First-principles data

* Ni2CaNaH6 (Fm-3m): phonons alone in PBEsol, at 300 K electronic mean free path ℓ at T = 300 K 73.9 nm
* TlBiGe2Te6 (R3): r²SCAN+rVV10 formation enthalpy -0.14 eV atom⁻¹
* CaC6 (P6/mmm), spin-orbit: if heavy: r²SCAN with the coupling to phonons linear specific heat coefficient γ_el (r2SCAN, incl. any SOC correction) 7.59 mJ/(mol K²)
* Pt6SbAsTe2 (P-6m2): r²SCAN+D4 formation enthalpy -0.22 eV atom⁻¹
* TiZr2GeO8 (I-42m), (112) facet: r²SCAN surface energy 1.22 J/m^2
* Mn2Ge3O8 (C2/m): r²SCAN+U magnetization M 0.00 μB/atom
* Ni5GeO8 (C2/m): r²SCAN+U ρ 5.85 g/cm3
* CuGeF6 (P-1), temperature: 300: Boltzmann equation in the hybrid HSE06 mean relative phonon linewidth at 300 K (HSE06) 3.3 %, relative coherence contribution to the lattice thermal conductivity at 300 K (BTE, HSE06) 9.27 %
* BP3O6N2 (P1), (100) facet: r²SCAN (remark: may be polar) surface energy 1.16 J/m^2
* TiSiTe (P4/nmm): optB86b-vdW sliding energy barrier 11.49 meV Å⁻², interlayer sliding barrier (at the harder gap if there are two) 11.49 meV Å⁻²
* InCuLi2P2 (P-4m2), temperature: 300: Boltzmann equation in PET-MAD, on a structure that the potential relaxed and DFT didn't κ_C/(κ_P + κ_C) at 300 K (phonon BTE, ML potential) 4.57 %, MLIP-BTE ratio of four-phonon to total scattering for heat-conducting modes at T = 300 K 16.9 %, phonon mean free path at 50% cumulative lattice thermal conductivity at 300 K (BTE, machine-learning potential) 53.1 nm, κ_lat (a axis, 300 K, MLIP-BTE) 3.64 W/m-K, MLIP-based phonon thermal conductivity in the b direction at 300 K from Boltzmann transport theory 3.64 W/m-K, c-axis lattice thermal conductivity at 300 K from the Boltzmann transport equation with a machine-learned potential 2.62 W/m-K
* Rb6Er8O12(O2)3 (P-1): r²SCAN0 volume per atom 17.1 Å^3/atom
* GaAu4Pt2 (Cmmm): r²SCAN r.m.s. velocity on the Fermi surface 6.47 10⁵ m/s, Drude plasma frequency for E ∥ a 4.08 eV, ω_p (E ∥ b) 2.52 eV, plasma frequency for light polarized along c 4.69 eV
* π-TmBO3: r²SCAN formation enthalpy -3.43 eV atom⁻¹
* SnCrVSc (F-43m): r²SCAN, Reuss's bound at 300 K bulk modulus (Reuss bound) at 300 K calculated with r²SCAN 90.3 GPa
* Sc8O7N (Pmmm): r²SCAN shear modulus 120 GPa, Young's modulus 298 GPa
* Sr7Sn3O2 (Cmmm): r²SCAN principal plasma energy ratio ħω_p,mid/ħω_p,max 0.77, solar-weighted absorptance of a planar surface 63 %, visible light transmission (VLT) at 200 nm film thickness 0.00 %, Q_LSP (−ε′/ε″) at 555 nm 0.00, optical reflectivity at a wavelength of 555 nm 39 %, polarised reflectance contrast ΔR at 555 nm 14 points
* Ca3Y2Cu5O10 (P4/mmm), wavelength: 633, thickness: 10: r²SCAN CIELAB a* 3, CIE b* -6, chroma in the L*a*b* color space 7, solar-weighted absorptance of a planar surface 58 %, visible light transmission (VLT) at 10 nm film thickness 86 %, width of the hyperbolic energy window 1.52 eV
* K3Ni2SbO6 (P63/mcm): HSE06 HSE06 maximum zone-center phonon frequency without the non-analytical term correction 633 1/cm, absolute Raman efficiency of the dominant line above 50 cm⁻¹ at the HSE06 level 112.0 10⁻⁹ per cm and steradian, HSE06 differential Raman cross section per unit volume summed over all non-LO lines above 50 cm⁻¹ 143.9 10⁻⁹ per cm and steradian, HSE06 area fraction of the strongest peak in the Raman spectrum 78 %, position of the strongest Raman peak (HSE06) 629 1/cm
* TiAl9Cu5S20 (C2/m): r²SCAN formation enthalpy -1.00 eV atom⁻¹
* In3S4 (C2/m), (100) facet: r²SCAN VBM depth below vacuum 5.64 eV
* ScCsP2Se6 (P312), gap: G0W0: G₀W₀@r²SCAN minimum vertical gap from one-shot GW before the excitonic correction 3.86 eV
* Ga2HgSiSb4 (I-42m): r²SCAN+rVV10 volume per atom 29.1 Å^3/atom
* 1T-NbS2: vdW-DF-cx magnetization M 0.00 μB/atom